r²SCAN ΔSCF on r²SCAN+rVV10 geometries predicts that a surface Hf atom (bonded to 5 O, and to O of the adsorbate; 0.7 Å below the adsorbate-free surface's top heavy atom) beside reacted MoO2Cl2 (split into ClMoO2 (on Hf and O) and Cl (on Hf)) on bare (001) surface of monoclinic HfO2 (areal coverage of 0.95 per square nanometer) (remark: its lab check passed, but had no case like this; the surface is metastable, as it has a lower form; its calibration, in a metal, may not carry over; other products may be lower; less sure for a transition metal in a compound) has a binding energy E_b of the hafnium 4f7/2 level with respect to the vacuum level of the surface without adsorbates (calibrated to one measured line) of 21.99 eV.